rock-salt PbTe (Fm-3m, #225)
functional: HSE06, on the structure from r²SCAN+rVV10
electronic permittivity in HSE06: 21.96
experiment: electronic permittivity = 34 (NaCl type, 4.2 K, from magnetoplasma fit, n-type, strip-line magnetoplasma spectroscopy)